Calculations on V<sub>5</sub>RhCd<sub>2</sub> in P-4m2, no. 115 with MACE-MPA-0 (machine-learned potential) (remark: without LO-TO splitting) yield a highest optical phonon frequency at Γ of 215 cm⁻¹.
Calculations on Sc4Co3 in R-3m with HSE06 (remark: without LO-TO splitting) yield a highest optical phonon frequency at Γ of 282 cm⁻¹.